Computed values

When SnNbS4 (P-3m1) is calculated with r2SCAN+rVV10, the bulk elastic modulus is 41 GPa.

We ran DFT-PBEsol on Ni2FeTe4 (Fd-3m) and found that its density of states within about 0.4 eV of the Fermi energy is 0.609 states/eV per atom.

When a nanosheet of SnZrSe4 is calculated with PW91, the density of states within about 0.2 eV of the Fermi energy is 0.196 states/eV per atom.

When Ag7InO4 (C2/m) (at 5 GPa) is calculated with DFT-PBE, the distance from In to its farthest first-shell neighbor is 2.238 Å and the ΔV/V0 is -8.947 %.

We ran DFT-r2SCAN on Fe3AgCs2F12 (C2/m) and found that its total magnetic moment per atom is 0.28 μB/atom.

We ran DFT (LDA) on NaAs (P212121) (at 3 GPa) (remark: doubtful: the cell may not be fully relaxed) and found that its calculated bandgap energy is 0.55 eV.

We ran DFT-PBE on AlW2Ti2C3 (P3m1) (-1% uniaxial strain along [0001]) and found that its V/N is 12.0 Å3/atom.

When VNb2Ti2N5 (R3m) (+1% biaxial strain in the (0001) plane) is calculated with DFT (LDA), the density of states within about 0.2 eV of the Fermi energy is 0.487 states/eV per atom, the strain energy per atom is 3.054 meV per atom and the mean in-plane stress σ∥ (positive = tensile) is 5.127 GPa.

When Al3PN2 (Cmc2_1) (-3% uniaxial strain along [001]) is calculated with DFT-PBE, the calculated Eg (direct) is 2.419 eV.

When Tl2Co3CrSe4 (P-4m2) is calculated with DFT (LDA) (remark: doubtful: it includes the strain energy of another functional's geometry), the formation energy from the elements is -0.14 eV per atom.

We ran DFT-r2SCAN on SnIn4Ni5 (Cm) and found that its mass density is 8.742 g/cm3, its ⟨dNN⟩ is 2.556 Å, its cell length a is 17.57 Å, its lattice parameter b is 3.025 Å, its unit-cell parameter c is 6.229 Å and its conventional unit cell angle β is 90.14 deg.

We ran PBE+D3 on ordered Ge0.5Si0.5C (P-4m2) and found that its V/N is 11.3 Å3/atom.